Q: What does HSE06+D3 give for rhombohedral TiSnPtS<sub>6</sub> (R3)?
A: The mean atomic volume is 21.0 Å³ per atom.